compound; symmetry; functional; remark; formation energy [eV/atom]
Y2PtPdBi2; R3m, #160; PBEsol; -; -1.02
Pb2ScVO6; Amm2, #38; r²SCAN; -; -2.39
K8GaNbO8; C2/m; PBE; -; -1.49
Ru3Si2; P-6m2, #187; r²SCAN; -; -0.12
NbReSi; P-62m, #189; WC; -; -0.55
pyrochlore Cd2Ta2O7; -; PBEsol; -; -2.29
HfZrWSe6; P3m1, #156; rSCAN; doubtful: it includes the strain energy of another functional's geometry; -1.09
InGaAlSb3; P3m1, #156; PBEsol; -; -0.09